[DFT-r2SCAN] BaCa(BO3)F (Cm) (remark: signs depend on the cell's orientation): Pockels coefficient (r42) = 0.38 pm/V, Pockels coefficient (r21) = -0.30 pm/V, Pockels coefficient (r53) = 0.15 pm/V, Pockels coefficient (r11) = -0.11 pm/V
[DFT-r2SCAN] cubic NiHoSb (F-43m, no. 216) (remark: signs depend on the cell's orientation): Pockels coefficient (r41) = 2.18 pm/V
[DFT-r2SCAN] triclinic SrBaSi4O4N4 (P1, no. 1) (remark: signs depend on the cell's orientation): Pockels coefficient (r42) = -0.18 pm/V, Pockels coefficient (r22) = 0.16 pm/V, Pockels coefficient (r52) = -0.14 pm/V, Pockels coefficient (r11) = 0.04 pm/V, Pockels coefficient (r41) = -0.03 pm/V, Pockels coefficient (r63) = 0.00 pm/V
[DFT-r2SCAN] hexagonal Cs3B6H12Se4Br (P6_3mc, no. 186) (remark: signs depend on the cell's orientation): Pockels coefficient (r33) = 0.80 pm/V, Pockels coefficient (r13) = -0.52 pm/V, Pockels coefficient (r51) = -0.41 pm/V